First-principles data

| Crystal | Symmetry | Theory | Bulk modulus B_0 [GPa] |
|---|---|---|---|
| Nb2Si | I4/mcm | DFT (r2SCAN) | 200 |